Computed values

## Lu2NBi (space group P4/nmm, No. 129), pressurized to 2 GPa
HSE06 results
calculated band gap: 0.00 eV

## Sn2TiPbO6 (space group P4mm, No. 99)
RS-DDH results
calculated band gap: 1.62 eV